We ran r²SCAN+rVV10 on a polar o-phase (Pca21) HfO2 (010) film with 6 layers of metal ions and vacuum on both sides (polar axis c, with 1 HF taken up on each face per 26 Å² cell) (remark: not checked against measurements) and found that its mean nearest-neighbor cation–anion distance in cation layer 1 from the surface (two-face average) is 2.083 Å, its mean nearest-neighbor cation–anion distance in cation layer 2 from the surface (two-face average) is 2.130 Å and its mean nearest-neighbor cation–anion distance in cation layer 3 from the surface (two-face average) is 2.134 Å.